Computed values

amorphous SiO2, one HF molecule, at one cell's bottleneck, in a ring of 8 Si and 8 O atoms, centred 2.17 Å from the nearest atom of the undisturbed glass, closest contact H to O 1.58 Å by transition-state theory on r2SCAN+rVV10 (remark: not checked against measurements; a learned potential made the glass; may hold only below about 10^4 Pa; uncertain by an order of magnitude or more; a real film may be far more permeable) → base-10 logarithm of the gas permeability of that cell in mol/(m·s·Pa) at 25 °C in the dilute limit -15.1